compound, space group, method, remark, net moment [μB per atom]
IrNb₆Si, C2, r2SCAN, -, 0.00
CaO₆V₂, C2/m, r2SCAN, -, 0.00
CuPt₂Zn, I4/mmm, r2SCAN+rVV10, -, 0.00
Al₄Fe₂GaZn, Cmmm, r2SCAN, the magnetic order is undecided, 0.00